First-principles data

formula, space group, system, functional, shear stress τ [GPa]
Mg2GeZnS4, "P4mm, tetragonal", shear strain of +1.5% between the [100] and [001] directions, LDA, 0.721
Sr3HfTi2O9, "P4/mmm, tetragonal", shear strain of +4.5% between the [100] and [001] directions, PBE, 4.307